HSE06 on r2SCAN geometries predicts that a Zn atom (neighbours O at 1.91, 2.01, 2.07 and 2.34 Å; nearest metal Ga at 2.98 Å; 2.04 Å from the defect) at an O vacancy (charge +2; the missing O was bonded to 1 In, 1 Ga and 1 Zn; nearest metals Zn at 2.0 Å, Ga at 2.3 Å, In at 2.5 Å, Ga at 3.1 Å and Ga at 3.3 Å) in amorphous InGaZnO4 (remark: such values missed their lab check; a learned potential made the glass) has a C_Q (e²qQ/h) of ⁶⁷Zn of 39.9 MHz and an asymmetry parameter of the nuclear quadrupole interaction of 0.15.
DD-RSH-CAM predicts that interstitial Ru in AlIn3As4 (P-43m) (an ordered alloy) (remark: a lower state may be missing; unreliable, as a larger cell changes the relaxation energy greatly; this method missed its lab check on levels) has a Franck-Condon shift dFC for capture of a hole by a center of charge 0 of 0.24 eV and an average phonon energy ⟨ħω⟩ for hole trapping at a defect of charge 0 of 19 meV.
transition-state theory on ωB97M-V//r2SCAN+rVV10 gives H2 adsorbed on a full inhibitor layer of bis(dimethylamino)dimethylsilane (bound by SiMe2(NMe2)2 + H* → SiC4H12N* + C2H7N; 0.7 per nm²) on methylated a-SiO2 slab modeling SiOCH, bearing 2.8 Si-CH3 groups and 1.4 OH groups per nm² (1.45 nm² cell) (remark: r2SCAN+rVV10 missed its lab check on layers' densities and losses; one patch of a glass that a learned potential made; the slab may have a lower form) a decadic logarithm of the molecular desorption rate constant in s⁻¹ at 150 °C of 12.7, a decadic logarithm of the molecular desorption rate constant in s⁻¹ at 250 °C of 12.6, a decadic logarithm of the molecular desorption rate constant in s⁻¹ at 350 °C of 12.6 and a decadic logarithm of the molecular desorption rate constant in s⁻¹ at 450 °C of 12.5.
r2SCAN+rVV10 on rev-vdW-DF2 geometries gives an ordered monolayer of the thiol C11H25NS (R-SH → RS* + H*, R = 11-aminoundecyl, H* on a surface anion) on bare α-Al2O3(0001) (5.11 molecules per nm², 1 per cell) (remark: not checked against measurements) a monolayer formation energy per molecule from the uncoated substrate and the vapor (negative values favorable) of -2.42 eV.